Calculated properties

LAK on r2SCAN geometries predicts that a Zn atom (bonded to 4 O; 1.99 Å from the defect) at an O vacancy (charge +2; the missing O was bonded to 2 In and 1 Zn; nearest metals Zn at 2.0 Å, In at 2.1 Å, In at 2.3 Å, Zn at 2.7 Å and Zn at 3.1 Å) in amorphous InGaZnO4 (remark: such values missed their lab check; a learned potential made the glass) has a ⁶⁷Zn C_Q of 25.6 MHz.